rhombohedral Zr3S2Se4 (space group R3) (uniaxial strain ε = +1% along [0001]) was studied in r2SCAN+D3(BJ), where its lowest zone-center optical phonon frequency (negative if imaginary) equals 65.06 1/cm.

Within SevenNet-0 (machine-learned potential), hexagonal NiCrP (space group P-62m) (remark: without LO-TO splitting) is found to have a top zone-centre optical mode of 359 1/cm.

MgIn2SnN4 (space group I-42m) was studied in PET-OMat-S (machine-learned potential) (remark: without LO-TO splitting), where its top zone-centre optical mode equals 591 1/cm.

Within r2SCAN+rVV10, ZrMoGeS6 (space group P3m1) is found to have a formation energy of -0.9 eV atom⁻¹.

rhombohedral ordered SrS0.5Se0.5 (space group R-3m) was studied in HSE06+BSE, where its n(589 nm) with excitonic effects equals 2.437.

tetragonal CuSrGe3 (space group I4mm) (in the SrPtGe3 lattice) was studied in HISS, where its lowest zone-center optical phonon frequency (negative if imaginary) equals 93.98 1/cm.

monoclinic PtCaAs2O8 (space group C2/m) (+2% biaxial strain parallel to (001)) was studied in DFT (PBEsol), where its atomic volume equals 13 Å3/atom.

Within r2SCAN+D3(BJ), SiO2 (space group Pna21) (remark: doubtful: it includes the strain energy of another functional's geometry) is found to have a formation energy of -3.1 eV atom⁻¹. Measurements on SiO2 (α-quartz, P3121) find a formation enthalpy of -911 kJ/mol (298 K).